r²SCAN gives Ga$_3$O$_3$N (space group P-6, #174) a bulk elastic modulus of 149 GPa.